With HSE, we obtain for the La_Hf–Y_Hf pair in baddeleyite-type hafnia (charge -1, spin 1/2, about C1 symmetry, nucleus: Hf with 7 O at 2.03 to 2.30 Å, 4.0 Å from the atom with the most spin) (remark: this charge is never the stable one; the isotropic part lacks core polarization) a ¹⁷⁷Hf A-tensor eigenvalue of smallest magnitude of 4.22 MHz, a ¹⁷⁷Hf HFC principal value Aii (second largest in magnitude) of 4.29 MHz and a hafnium-177 hyperfine interaction tensor eigenvalue farthest from zero of 14.2 MHz.
Calculations on Cu_Hf in zircon-type hafnium orthosilicate (charge -1, spin 1, about C2v symmetry, nucleus: Hf with 8 O at 2.12 to 2.29 Å, 3.45 Å from the atom with the most spin, mean of 2 alike) with HSE (remark: hardly checked against measurements for such a metal; the isotropic part lacks core polarization) yield a ¹⁷⁷Hf A-tensor eigenvalue of smallest magnitude of -3.28 MHz, a ¹⁷⁷Hf HFC principal value Aii (second largest in magnitude) of -3.77 MHz and a hafnium-177 hyperfine interaction tensor eigenvalue farthest from zero of -3.88 MHz.
With HSE, we obtain for N on O's site next to W on Hf's site in HfZrO4 (Pc) (polar orthorhombic phase, Hf and Zr in alternate (001) planes, charge 0, spin 1/2, on the O site with 2 Hf and 1 Zr at a mean 2.11 Å, about C1 symmetry, nucleus: Hf with 7 O at 2.02 to 2.31 Å, 3.77 Å from the atom with the most spin) (remark: hardly checked against measurements for such a metal; the isotropic part lacks core polarization) a ¹⁷⁷Hf A-tensor eigenvalue of smallest magnitude of 2.38 MHz, a ¹⁷⁷Hf HFC principal value Aii (second largest in magnitude) of 2.67 MHz and a hafnium-177 hyperfine interaction tensor eigenvalue farthest from zero of 4.60 MHz.
Calculations on the Hf_Al–La_Al pair in α-aluminum oxide (#167) (charge +2, spin 1/2, about C1 symmetry, nucleus: Hf with 6 O at 1.99 to 2.08 Å, part of the defect, 5.39 Å from the atom with the most spin) with HSE (remark: the isotropic part lacks core polarization) yield a ¹⁷⁷Hf A-tensor eigenvalue of smallest magnitude of -0.24 MHz, a ¹⁷⁷Hf HFC principal value Aii (second largest in magnitude) of -0.29 MHz and a hafnium-177 hyperfine interaction tensor eigenvalue farthest from zero of -0.31 MHz.